| Crystal | System | Method | Remark | Result |
|---|---|---|---|---|
| amorphous InGaZnO4 | Ga atom (bonded to 4 O; 3.84 Å from the defect) at an O vacancy holding one H (charge +1; as H on metal; the missing O was bonded to 1 Ga and 2 Zn; nearest metals Zn at 1.8 Å, Zn at 2.6 Å, Ga at 3.5 Å, Zn at 3.6 Å and Zn at 3.6 Å) | r2SCAN meta-GGA | such values missed their lab check; a learned potential made the glass; includes a lasting rearrangement of the glass | ⁷¹Ga quadrupolar coupling constant C_Q -15.6 MHz; quadrupolar asymmetry parameter η$_{Q}$ 0.54 |
| amorphous In-Ga-Zn oxide (In:Ga:Zn = 1:3:2) | Ga atom (bonded to 4 O; 3.71 Å from the defect) at an O vacancy holding two H (charge +2; as one H on metal and a hydroxyl; the missing O was bonded to 1 Ga and 3 Zn; nearest metals Ga at 1.7 Å, Zn at 2.1 Å, Zn at 2.2 Å, Zn at 2.7 Å and Ga at 3.0 Å) | LAK on r2SCAN geometries | such values missed their lab check; a learned potential made the glass; includes a lasting rearrangement of the glass | ⁷¹Ga quadrupolar coupling constant C_Q 20.2 MHz |
| amorphous In-Ga-Zn oxide (In:Ga:Zn = 2:3:1) | Ga atom (bonded to 4 O; 3.35 Å from the defect) at interstitial H (charge -1; as a hydroxyl; nearest metals Zn at 2.5 Å, Ga at 2.5 Å, Ga at 2.6 Å, Ga at 2.8 Å and Ga at 3.2 Å) | LAK on r2SCAN geometries | such values missed their lab check; a learned potential made the glass; metals trap two of the electrons, and in HSE06 such forms are almost never as stable as charge +1 | ⁷¹Ga quadrupolar coupling constant C_Q 15.2 MHz |
| amorphous Ga2O3 | Ga atom (bonded to 4 O at 1.82 to 1.90 Å), defect-free, quenched sample 3 | r2SCAN meta-GGA | such values missed their lab check; a learned potential made the glass | ⁷¹Ga quadrupolar coupling constant C_Q -16.3 MHz; quadrupolar asymmetry parameter η$_{Q}$ 0.36 |